Q: What does DFT (r2SCAN) give for the Si-decorated Σ19 (331)[1-10] symmetric tilt GB in face-centred cubic Al (substituting for Al, 2.88 solute atoms per nm²)?
A: The shortest Si–Al interatomic distance is 2.51 Å and the change in grain boundary normal expansion with respect to the clean boundary is -0.11 Å.